Computed values

Task: estimate the ωB97M-V//r²SCAN+rVV10 result for the etch step *Hf + *OH + HF(g) + H2O(g) → *Hf-F + H2O(g) + H2O(g) (HF turning OH into H2O, with H2O as the proton's relay) on hydroxylated monoclinic HfO2(001), with 7.6 bridging OH per nm² (periodic surface cell, 1.06 nm² in area) (remark: not checked against measurements; a better way to the gas may need less).
Answer: desorption energy of both gaseous products 1.89 eV